* unsupported (010) nanosheet comprising 6 cationic layers of m-ZrO$_{2}$ (P21/c), at +1.5% biaxial strain, bare: r2SCAN+rVV10 (remark: this method missed its lab check) cation layer 1–2 spacing change vs. bulk (layer 1 at surface, avg. of both sides) -7.9 %, cation layer 2–3 spacing change vs. bulk (layer 1 at surface, avg. of both sides) 2.3 %, cation layer 3–4 spacing change vs. bulk (layer 1 at surface, avg. of both sides) -0.6 %
* isolated slab with 5 metal-atom layers built from bulk ferroelectric Pca21 HfO$_{2}$ in the (111) orientation, polar axis c, with 3 HCl taken up on each face per 45 Å² cell: r2SCAN+rVV10 (remark: not checked against measurements) interlayer relaxation between cation layers 1 and 2 relative to the bulk (numbered from the positive polar surface) -2.5 %, interlayer relaxation between cation layers 2 and 3 relative to the bulk (numbered from the positive polar surface) 1.3 %, interlayer relaxation between cation layers 3 and 4 relative to the bulk (numbered from the positive polar surface) 0.9 %, interlayer relaxation between cation layers 4 and 5 relative to the bulk (numbered from the positive polar surface) 2.5 %
* isolated slab with 4 metal-atom layers built from bulk ferroelectric Pca21 Hf$_{0.5}$Zr$_{0.5}$O$_{2}$ in the (001) orientation, polar axis c, Hf and Zr in alternate planes, with 2 H2O taken up on each face per 26 Å² cell, faces named by its polarization as cut: r2SCAN+rVV10 (remark: not checked against measurements; the film left that phase as it relaxed, and what it became depends on the search) interlayer relaxation between cation layers 1 and 2 relative to the bulk (numbered from the positive polar surface) 8.9 %, interlayer relaxation between cation layers 2 and 3 relative to the bulk (numbered from the positive polar surface) -6.4 %, interlayer relaxation between cation layers 3 and 4 relative to the bulk (numbered from the positive polar surface) 8.9 %